Calculated properties

compound & space group & system & method & remark & result \\
\hline
HfZrNb2Sn2 & I4mm & (1 0 0) face, 4.0 Å film & DFT-PBEsol & - & N(E) within ~0.2 eV of E_F 1.292 states/eV per atom \\
TiNiCu2 & P4/nmm & (101) surface, 8.8 Å film & DFT-PBEsol & - & N(E) within ~0.2 eV of E_F 0.705 states/eV per atom \\
YMnFeGe2 & I-4m2 & - & hybrid DFT (HSE06) & - & N(E) within ~0.2 eV of E_F 0.229 states/eV per atom; spin polarization ratio near the Fermi energy -25.51 %; largest single-site spin moment (m_max) 3.932 μ_B \\
Zr2Ge & P4/nmm & - & BEEF-vdW & - & N(E) within ~0.2 eV of E_F 0.687 states/eV per atom \\
YCuP & P-6m2 & - & DFT (LDA) & - & N(E) within ~0.2 eV of E_F 0.481 states/eV per atom; mean magnitude of the group velocity on the Fermi surface 4.504 10⁵ m/s \\
Sr2Ga2Ge & C2/m & - & vdW-DF-cx & - & N(E) within ~0.2 eV of E_F 0.366 states/eV per atom \\
MoAl & Fd-3m & (1 1 0) face, 8.7 Å film & r²SCAN+D3(BJ)-ATM & - & N(E) within ~0.2 eV of E_F 0.593 states/eV per atom \\
Sr3NiAg & C2/m & (0 1 0) face, 8.2 Å film & DFT (r2SCAN) & doubtful: the cells may differ in a second way, such as a distortion that only some of them made, so their differences needn't come from the stated change & N(E) within ~0.2 eV of E_F 0.716 states/eV per atom \\
Ti2FeIn & - & (110) film, about 8 Å thick (on the ordered crystal's own axes), with Cd for the outermost In & SCAN+rVV10 & - & N(E) within ~0.2 eV of E_F 0.797 states/eV per atom \\
YbPt2B & P6_222 & (11-20) face, 6.2 Å film & DFT (r2SCAN) & doubtful & N(E) within ~0.2 eV of E_F 3.122 states/eV per atom \\
Y6In2N & Fm-3m & (111) surface, 22.1 Å film & vdW-DF2 & - & N(E) within ~0.2 eV of E_F 0.919 states/eV per atom \\
BaScSi & P4/nmm & (1 0 0) face, 7.2 Å film & HSEsol & - & N(E) within ~0.2 eV of E_F 0.431 states/eV per atom \\
LaNiGe & P6_3/mmc & (11-20) face, 6.2 Å film & r²SCAN+rVV10 & - & N(E) within ~0.2 eV of E_F 1.097 states/eV per atom \\
Ta4WC5 & - & (100)-oriented slab, about 14 Å thick ({211} on the underlying cubic axes), with V for the outermost Ta & HISS & - & N(E) within ~0.2 eV of E_F 0.226 states/eV per atom; spin polarization ratio near the Fermi energy 8.38 %; largest single-site spin moment (m_max) 1.402 μ_B \\
Ta2Sn & I4/mmm & (1 0 1) face, 9.8 Å film & DFT (r2SCAN) & - & N(E) within ~0.2 eV of E_F 0.858 states/eV per atom \\
SrAuAg & Pnma & (110) surface, 4.0 Å film & optB88-vdW & - & N(E) within ~0.2 eV of E_F 0.236 states/eV per atom \\
IrGaAl4 & I4_1/amd & (0 1 0) face, 10.5 Å film & OFR2 & - & N(E) within ~0.2 eV of E_F 0.387 states/eV per atom \\
CaRuRhC2 & I-4m2 & (100) surface, 3.7 Å film & hybrid DFT (HSE06) & - & N(E) within ~0.2 eV of E_F 0.249 states/eV per atom \\
Ti6C2O & P42/mnm & (001) surface, 13.7 Å film & rMS-RPBEl & - & N(E) within ~0.2 eV of E_F 0.708 states/eV per atom \\
Ti4AuGaC2 & P-6m2 & (11-20) face, 7.6 Å film & DFT-PBEsol & - & N(E) within ~0.2 eV of E_F 0.721 states/eV per atom \\
PdSnSe3 & P21/m & sheet, 1 layer & HSE12s & doubtful: the k-mesh, or the interpolation on it, may be too coarse & N(E) within ~0.2 eV of E_F 0.275 states/eV per atom \\
Nb2VWC3 & R3m & (11-20) face, 7.7 Å film & DFT (r2SCAN) & - & N(E) within ~0.2 eV of E_F 0.474 states/eV per atom \\
PdNi & P3m1 & (11-20) face, 6.6 Å film & DFT-PBEsol & - & N(E) within ~0.2 eV of E_F 1.606 states/eV per atom; spin polarization ratio near the Fermi energy -65.46 %; largest single-site spin moment (m_max) 0.881 μ_B \\
TiNbMnRu & F-43m & (1 1 0) face, 6.5 Å film & DFT (LDA) & - & N(E) within ~0.2 eV of E_F 0.992 states/eV per atom; spin polarization ratio near the Fermi energy -28.50 %; largest single-site spin moment (m_max) 2.312 μ_B \\